First-principles data

r²SCAN predicts that BeMn3Zr3As2 (space group P-62m, #189) has a mass per unit volume of 6.84 g/cm3, an E_coh per atom of 4.78 eV per atom and a DOS at E_F of 0.257 per eV per atom.